Calculated properties

* CuF6GeRb in P312, trigonal: hybrid DFT (HSE06) calculated energy gap 3.10 eV